Computed values

We ran r²SCAN+rVV10 on Bi3SbSe3 (space group P21/m) and found that its V_zz(Sb) is -3.03 ×10²¹ V/m², its electric field gradient asymmetry η at the antimony nucleus is 0.45, its Sb NQCC (absolute value) is 39.8 MHz and its max. NQR freq. (Sb) is 11.5 MHz.
When RbMn5Se8 (space group C2/m) is calculated with DFT-r2SCAN, the V_zz(Rb) is 4.61 ×10²¹ V/m², the electric field gradient asymmetry η at the rubidium nucleus is 0.49, the Rb NQCC (absolute value) is 14.9 MHz and the max. NQR freq. (Rb) is 7.73 MHz.